First-principles data

With LDA, we obtain for a two-dimensional crystal of SnPtS2Se2 [C2/m, no. 12] (number of layers: 1) an electron effective mass of 0.50 m_0.